crystal	symmetry	system	method	ionization potential [eV]
Ag2B2Se3S	C2	(210) surface, ending in Se over AgB2Se, from the bulk band edges	hybrid DFT (HSE06)	5.98
SrAu2O4	I41/a	(110) surface, ending in half a plane of Au over O, from the bulk band edges	DFT (r2SCAN)	6.48
MgAl₂O₄ spinel(110) slab	-	terminated by half a layer of Al, with O beneath, from the bulk band edges	hybrid DFT (HSE06)	8.01
ZnBeTe2	I-42d	(101) surface, ending in half a plane of Te over Zn, from the bulk band edges	hybrid DFT (HSE06)	6.11
W₃MoSe₄S₄(0001) slab	P-6m2, No. 187	Se-terminated, with W beneath, from the bulk band edges	hybrid DFT (HSE06)	5.35
Bi₃ScSe₆(001) slab	P2₁/m, No. 11	Se-terminated, with Se, Bi and Bi beneath, from the bulk band edges	hybrid DFT (HSE06)	5.92
columbite-type MgV₂O₆(110) slab	-	O-terminated, with O and V beneath, from the bulk band edges	DFT (r2SCAN)	8.65
AgSnF₅(110) slab	C2/c, No. 15	Ag-terminated, with F beneath, from the bulk band edges	DFT (r2SCAN)	7.29
GdGaO₃(110) slab	Pnma, No. 62	O-terminated, with half a layer of O and Gd beneath, from the bulk band edges	DFT (r2SCAN)	7.07
BiIn₂Te₄(110) slab	P4/nnc, No. 126	terminated by half a layer of Bi, with Te beneath, from the bulk band edges	hybrid DFT (HSE06)	5.20
Ca₂ScMoO₆(001) slab	P2₁/c, No. 14	terminated by 2 O, with ScMo beneath, from the bulk band edges	r2SCAN+U	4.47
MgSc2O4	Fd-3m	(110) surface, ending in half a plane of O over half a plane of Sc, half a plane of O and MgScO2, from the bulk band edges	hybrid DFT (HSE06)	7.35
Hf₂TiS₆(20-1) slab	C2/m, No. 12	terminated by 3 S, with Hf₂Ti beneath, from the bulk band edges	r2SCAN+rVV10	6.43
BaCu₂Te₂(001) slab	Pnma, No. 62	CuTe-terminated, with Cu beneath, from the bulk band edges	r2SCAN+rVV10	4.34
Sr6BiAl(BO3)6	R-3	(10-11) surface, ending in half a plane of AlO2 over O, from the bulk band edges	DFT (r2SCAN)	6.82
BaCo₃O₆(010) slab	C2/m, No. 12	CoO₂-terminated, with BaCoO₂ beneath, from the bulk band edges	r2SCAN+U	5.94